niobium disilicide (space group P6₂22), randomly located niobium vacancy defects (V_Nb), 5.8 per 100 lattice sites, or 17% of the Nb sites by PBEsol -> shortest Nb–Nb distance 3.14 angstrom, minimum Nb–Si nearest-neighbor distance 2.48 angstrom, shortest Si–Si distance 2.40 angstrom